Calculated properties

BaSrAg2Se2F2 (space group P4mm); r2SCAN meta-GGA; per-axis rms displacement of Ag atoms from equilibrium at 0 K: 0.051 Å; per-axis rms displacement of Ba atoms from equilibrium at 0 K: 0.038 Å; per-axis rms displacement of Sr atoms from equilibrium at 0 K: 0.044 Å; per-axis rms displacement of Se atoms from equilibrium at 0 K: 0.045 Å; per-axis rms displacement of F atoms from equilibrium at 0 K: 0.065 Å